First-principles data

monoclinic ZrO2, point defect Te(O), charge -1, spin 1/2, on the O site with 3 Zr at a mean 2.09 Å, about C1 symmetry, nucleus: Zr with 7 O at 2.06 to 2.26 Å, 3.22 Å from the atom with the most spin; r2SCAN on HSE06 geometries (remark: hardly checked against measurements for such a metal; the orbital term is left out, and may be large; the isotropic part lacks core polarization; in a test radical the isotropic part was over 25% off the all-electron value); axial ⁹¹Zr hyperfine coupling b (A∥ = a + 2b): -1.05 MHz